Simulation summary

formula; symmetry; system; method; result; observed
Hf3N; R-3c; -; PBEsol; electron-phonon resistivity at 300 K 58.4 μΩ·cm; -
MgGa3; Pm-3m; -; PBE; E_f -0.09 eV per atom; -
TeO2; P21; -; HSE06; theoretical bandgap energy 4.70 eV; TeO2 (amorphous): optical gap = 3.79 eV (bulk glass)
MoReO5; Amm2; -; r2SCAN; cell volume per atom 12.8 Å³/atom; -
anti-Ruddlesden-Popper Sr4Sb2O; I4/mmm; -; r2SCAN; high-frequency relative permittivity 7.19; -
RbNbWO6; Imma; -; HSE06; theoretical E_g (direct) 4.35 eV; -
Mo2TcH; P-3m1; -; PBEsol; magnetization M 0.00 μB per atom; -
Ca2HfN2H; P-3m1; wavelength: 1550, thickness: 10; r2SCAN; "smallest principal value of ħω_p 1.51 eV; ω_p,mid/ω_p,max (principal values) 1; photon-energy span of the optically clear window above the lowest-lying plasmon mode 0.00 eV; reflectivity at 1550 nm 64 %; plasmonic figure of merit −ε′/ε″ at 1550 nm 0.60; perceptual lightness L* 56"; -